Simulation summary

With rev-vdW-DF2, we obtain for Mo(HBr)(NH)Br3* dissociation to Mo(NH)Br3* + HBr* on β-Mo2N(001) (Mo/N termination) a molybdenum-bromine distance in the activated complex (bond being broken) of 4.00 Å, a modulus of the imaginary harmonic frequency of the transition structure on a rigid slab of 17 cm-1, a Q_ads^TS (Bader, net) of -1.41 e and a ZPE difference between transition state and initial state of -0.02 eV.